Calculated properties

r²SCAN+SOC gives the (001) surface of HfNbSn in I4/mmm (film thickness 15.2 Å) a work function of 3.8 eV.
rev-vdW-DF2 gives an ultrathin sheet of Pd$_{2}$Te$_{2}$SeS in P3m1 (1L) (remark: doubtful) a work function of 6.1 eV.
r2SCAN meta-GGA predicts that the (100) surface of Pd$_{8}$SbSe$_{2}$ in C2/m (film thickness 20.9 Å) has a work function of 4.8 eV.
GGA-PBEsol gives the (010) surface of Bi$_{3}$AsTe$_{3}$ in P2$_{1}$/m (film thickness 10.8 Å) a work function of 4.5 eV.
HISS gives a film, in (100) orientation, of Fe$_{4}$Ni$_{5}$ (slab thickness ca. 11 Å, Miller indices {110} referred to the underlying cubic lattice) (remark: doubtful: the run may have ended in a false, metastable or unconverged electronic or spin state) a work function of 3.7 eV.
rev-vdW-DF2 gives the (110) surface of Sc$_{4}$Pd$_{5}$Ag in P4/mmm (film thickness 9.3 Å) a work function of 4.0 eV.
HSE06 hybrid DFT gives the (010) surface of Sc$_{6}$As$_{2}$S in C2/m (film thickness 5.6 Å) a work function of 3.4 eV.
r2SCAN meta-GGA gives the (0001) surface of hexagonal UPt$_{3}$ (film thickness 9.9 Å) (remark: doubtful) a work function of 4.5 eV.
r2SCAN meta-GGA predicts that the (110) surface of IrPt4Ni5 in P4/mmm (7.6 Å film) has a work function of 5.2 eV.
DFT-LDA gives a neutral selenium-on-chlorine antisite defect ($\mathrm{Se_{Cl}}$) in a sheet of AsSeCl (36-atom host supercell) (remark: doubtful) a work function of 6.1 eV.
vdW-DF3-opt1 gives the (100) surface of Y$_{2}$CuSe in Cmcm (film thickness 11.6 Å) a work function of 3.1 eV.
r2SCAN meta-GGA gives a (100) film of Au2InSn (about 8 Å thick ({11-20} on the underlying hexagonal axes), with Bi for the outermost In) a work function of 4.4 eV.
r2SCAN meta-GGA gives the (100) surface of TaRu2Ge in I4/mmm (4.1 Å film) a work function of 4.3 eV.
DFT-LDA gives a sheet of Nb2MoTe6 in C2/m (2 layers) a work function of 5.0 eV.
GAM gives the (11$\bar{2}$0) surface of Ba$_{2}$Rh$_{2}$Zn in R$\bar{3}$m (film thickness 6.7 Å) a work function of 2.7 eV.
r2SCAN meta-GGA predicts that the (001) surface of Y$_{3}$Pt in Pnma (film thickness 6.4 Å) has a work function of 3.3 eV.